DFT results

[PBEsol ΔSCF on r2SCAN+rVV10 geometries] bare C54-TiSi2(001), surface Ti atom (bonded to 8 Si, and to Br of the adsorbate; 0.1 Å above the adsorbate-free surface's top heavy atom; one of 2 alike) beside reacted SiBr4 (split into Br2Si (on Si and Ti) and 2 × Br (on Ti)), coverage 0.64 per nm² (remark: its lab check passed, but had no case like this; the thin slab distorts; the surface is metastable, as it has a lower form; other products may be lower): Ti 2p3/2 relative binding energy (substrate line set to zero) = 0.72 eV